Calculated properties

When the (7 11 9) face of cubic TiN in Fm-3m, No. 225 (unreconstructed, vicinal to Ti-terminated (111), second-lowest-energy step-edge termination (PBEsol, midway chemical potentials), least-coordinated atom Ti with 2 neighbours, stoichiometric) is calculated with PBEsol (remark: not checked against measurements), the work function is 4.1 eV.
We ran r2SCAN on cleavage along a (111) plane doped with Cd at Rh sites in cubic Rh in Fm-3m, No. 225 (1 Cd per 4 primitive in-plane unit cells (planar density 4.0 × 10¹⁴ cm⁻²), electrically neutral cell, cleaved between layers initially 2.19 Å apart, Cd on the relaxed fracture surface) (remark: r2SCAN probably overstates the clean faces' magnetism) and found that its work function (of the face with Cd) is 4.8 eV.
When cubic ZrN(210) in Fm-3m, No. 225 (slab thickness 15.4 Å, 1×1 surface unit cell, geometry optimized, interplanar distance at the cut 1.03 Å, mixed Zr/N termination on both faces) is calculated with r2SCAN (remark: r2SCAN probably overstates the clean faces' magnetism), the work function is 2.3 eV. In experiments on ZrN (Fm-3m), the work function is 3.9 eV.